A two-dimensional (2D) nanosheet of GeBi<sub>2</sub>Te<sub>4</sub> (R-3m, No. 166) (1L) was studied in r2SCAN (remark: doubtful: it includes the strain energy of another functional's geometry), where its formation energy equals -0.18 eV per atom.
SnSiGe<sub>2</sub> (Cm, No. 8) was studied in PET-OMAD-S (machine-learned potential), where its formation energy equals 0.06 eV per atom.